atomic Al adsorbed on Mo(321); rev-vdW-DF2; nearest-neighbour Al_ads–Mo_surf distance 2.61 angstrom